Calculated properties

At the r2SCAN+SOC level, a neutral In vacancy in YSc2InN [P4/mmm] (30-atom cell) shows a density of states within about 0.4 eV of the Fermi level of 0.633 states/eV per atom.
According to optB88-vdW, a (100) slab of tetragonal MgHfBi [#129] (10.8 Å thick) (remark: doubtful: it includes the strain energy of another functional's geometry) has a surface energy of 1.1 J/m2.
At the LDA level, a (001) slab of cubic ZrB12 (zirconium dodecaboride) [#225] (11.0 Å thick) (remark: doubtful: it includes the strain energy of another functional's geometry) shows a surface energy of 4.0 J/m2.
According to HLE16, a two-dimensional crystal of orthorhombic HgSe (mercury selenide) [#62] (3-layer slab) has an ionization energy of 6.8 eV. In experiments on HgSe (F-43m), the ionisation energy is 5.8 eV (photoelectric threshold).